compound  symmetry  case  theory  energy relative to the Imm2 order with 40% unlike pairs [meV/atom]
orthorhombic ordered In₀.₂Ga₀.₆Al₀.₂As  Imm2  Imm2 ordering, 20% unlike pairs  MACE-MPA-0 (machine-learned potential)  0.280